Calculations on PH3 (space group No. 40) with sX-LDA yield a volume of 12.2 Å³/atom.
With mBJ, we obtain for Rb2PdH6 (space group No. 225) (+0.5% (001) biaxial strain) (remark: doubtful) a mean electron effective mass of 1.11 m_e.